Computed values

crystal; symmetry; method; relative total energy (P6222 phase taken as zero) [meV atom⁻¹]
rutile SnO2; P42/mnm; MACE-MPA-0+D3(BJ) (machine-learned potential); -495.2
alpha-cristobalite silicon(IV) oxide; P4₁2₁2; rigid-ion Morse (force field); 46.20